formula; space group; theory; magnetic polarization J [T]; electron spin polarisation at εF [%]
NiPtNbO6; P4_2nm; r²SCAN+U; 0.35; -42